DFT results

HSE06 gives silicon-site germanium in HfSnSi₂O₇ in C2 (Ge doping level: 16.7%) a lattice parameter a of 7.047 Å, a b of 8.735 Å, a lattice parameter c of 4.695 Å, a ⟨d_NN⟩ (dopant site, 4-fold coordination) of 1.745 Å and a volumetric strain based on volume per atom of 1.286 %.